DFT results

At the PBEsol level, the (110) face of Cu3Ni2 (I4/mmm, no. 139) (3.5 Å film) shows an electron work function of 4.97 eV.